Computed values

crystal  space group  system  method  surface energy [J/m²]
MoSi2-type Zr2Pd  I4/mmm  (001) surface, ending in half a plane of Pd over Zr  DFT (r2SCAN)  1.67
BaPd2O3(1 0 1) surface  I4_1/amd, No. 141  terminated by half a plane of Pd over BaO  DFT (r2SCAN)  1.25